rev-vdW-DF2 run on triclinic Hf3PtSe8 (space group #2), P-1 ordered phase finished: ΔH_f = -1.04 eV atom⁻¹
SevenNet-0 (machine-learned potential) run on triclinic Cd2HgSTe4Zn2 (space group #1) finished: ΔH_f = -0.44 eV atom⁻¹